Simulation summary

r²SCAN gives PbLu (Cmcm, no. 63) (with the lattice vectors of ScPb) a density of states N(E) averaged over approximately E_F ± 0.2 eV of 0.456 states/eV per atom and an average v_F of 5.700 10⁵ m/s.
r²SCAN predicts that palladium (R3̄m, no. 166) has a density of states N(E) averaged over approximately E_F ± 0.2 eV of 2.183 states/eV per atom, an average v_F of 2.376 10⁵ m/s, a free-carrier plasma energy averaged over all directions of 6.112 eV, a ħω_p,ab of 6.653 eV, an intraband plasma energy for polarisation parallel to the c axis of 4.851 eV and a direction-averaged resistivity scaling figure of merit (ρ_0λ) of 4.798 10⁻¹⁶ Ω m². In the lab, Pd (Fm-3m) shows a plasma energy of 5.67 eV (from infrared Drude fit, optical) and a plasma energy of 6.5 eV (crystalline, Drude range up to 0.16 eV, damping 0.16 eV, optical).
SCAN+rVV10 predicts that YSc3C2Se2 (P3m1) has a density of states N(E) averaged over approximately E_F ± 0.2 eV of 0.057 states/eV per atom.
HSE gives Mo₃Nb₂Hf (Cmmm, no. 65) a density of states N(E) averaged over approximately E_F ± 0.2 eV of 0.734 states/eV per atom.
HSE predicts that NiFe₂Mn (R3̄m, no. 166) has a density of states N(E) averaged over approximately E_F ± 0.2 eV of 0.374 states/eV per atom, a spin polarization around the Fermi energy of -39.80 % and a maximum local spin moment of 3.933 Bohr magnetons.
MS2 gives InTa₃ (P4/mmm, no. 123) (under biaxial strain of -2.4% in the (100) plane) a density of states N(E) averaged over approximately E_F ± 0.2 eV of 0.590 states/eV per atom, an average v_F of 3.568 10⁵ m/s, a strain energy E_s of 15.31 meV atom⁻¹ and a mean in-plane normal stress in the tension-positive convention of -5.388 GPa.
optB86b-vdW+SOC gives FeRhNi4 (Amm2) a density of states N(E) averaged over approximately E_F ± 0.2 eV of 1.026 states/eV per atom, a maximum local spin moment of 2.772 Bohr magnetons and a largest orbital moment magnitude on any atom of 0.049 Bohr magnetons.
AM05 gives ReHf (Pm3̄m, no. 221) (with the lattice vectors of TiRe) a density of states N(E) averaged over approximately E_F ± 0.2 eV of 0.517 states/eV per atom and an average v_F of 9.382 10⁵ m/s.
optB88-vdW gives Mo₂YSi₂C (P4/mmm, no. 123) a density of states N(E) averaged over approximately E_F ± 0.2 eV of 0.530 states/eV per atom.
LDA predicts that AlSc₂CaO (P4/mmm, no. 123) has a density of states N(E) averaged over approximately E_F ± 0.2 eV of 0.469 states/eV per atom.
GGA-PBEsol predicts that lanthanum nitride (P6₃/mmc, no. 194) has a density of states N(E) averaged over approximately E_F ± 0.2 eV of 0.115 states/eV per atom and an energy relative to wurtzite of 216.6 meV atom⁻¹.
r2SCAN+D3(BJ)-ATM predicts that Ti3C (Cmmm) has a density of states N(E) averaged over approximately E_F ± 0.2 eV of 0.677 states/eV per atom, an average v_F of 2.898 10⁵ m/s, a free-carrier plasma energy averaged over all directions of 3.623 eV and a direction-averaged resistivity scaling figure of merit (ρ_0λ) of 12.97 10⁻¹⁶ Ω m².